Simulation summary

rhombohedral CsGeF3 in R3m
functional: r2SCAN
r2SCAN electronic dielectric constant: 2.46

orthorhombic In4As2Se3 in Imm2
functional: r2SCAN
r2SCAN electronic dielectric constant: 8.47

monoclinic NbS2Br2 in C2/m
functional: r2SCAN
r2SCAN electronic dielectric constant: 5.33

monoclinic Li2TaSbO6 in P2/c
functional: r2SCAN
r2SCAN electronic dielectric constant: 3.83

CaZnSi2O6 clinopyroxene
functional: r2SCAN
r2SCAN electronic dielectric constant: 3.06

trigonal CaMg2Sb2 in P-3m1
functional: r2SCAN
r2SCAN electronic dielectric constant: 8.89

trigonal Mg9Se8I2 in P-3m1
functional: r2SCAN
r2SCAN electronic dielectric constant: 5.44

rhombohedral Mg2GaTaO6 in R3
functional: r2SCAN
r2SCAN electronic dielectric constant: 3.77

HgAl2Te4 in I-42m
functional: r2SCAN
r2SCAN electronic dielectric constant: 8.44

tetragonal Na2ZnGeS4 in I-4
functional: r2SCAN
r2SCAN electronic dielectric constant: 4.39

tetragonal NaBa2(BO3)F2 in P-42_1m
functional: r2SCAN
r2SCAN electronic dielectric constant: 2.84

monoclinic K2NbO3(OH) in Cm
functional: r2SCAN
r2SCAN electronic dielectric constant: 3.62

K3V(O2)4 in I-42m
functional: r2SCAN
r2SCAN electronic dielectric constant: 2.80

orthorhombic SrNH in Pnma
functional: r2SCAN
r2SCAN electronic dielectric constant: 4.30

orthorhombic Cs2O2 in Immm
functional: r2SCAN
r2SCAN electronic dielectric constant: 2.97

tetragonal Li2CdGeO4 in I-42m
functional: r2SCAN
r2SCAN electronic dielectric constant: 3.39

Co2UO6 in P-31m
functional: r2SCAN
r2SCAN electronic dielectric constant: 10.10

monoclinic SrCa(TeO3)2 in P2_1/c
functional: r2SCAN
r2SCAN electronic dielectric constant: 3.60

trigonal Cs2AgBiCl6 in P-3m1
functional: r2SCAN
r2SCAN electronic dielectric constant: 3.26

tetragonal Cd2GeSe4 in I-4
functional: r2SCAN
r2SCAN electronic dielectric constant: 7.09

beta-NbON
functional: r2SCAN
r2SCAN electronic dielectric constant: 9.40

orthorhombic SiN in Pbca
functional: r2SCAN
r2SCAN electronic dielectric constant: 4.91

BaSrTiO4 in I4mm
functional: r2SCAN
r2SCAN electronic dielectric constant: 4.67

rhombohedral P3NSe3 in R3
functional: r2SCAN
r2SCAN electronic dielectric constant: 7.82